Calculated properties

Compound & Space group & Theory & Computed band gap [eV] \\
\hline
Al$_2$Cs$_2$P$_2$S & C2/m & HISS+SOC & 2.91 \\